Calculated properties

Compound  Space group  System  Theory  E_vac − E_CBM [eV]
(100) ordered Mg0.2Hg0.8S surface  #119  8.3 Å thick film  PBE+D3  4.2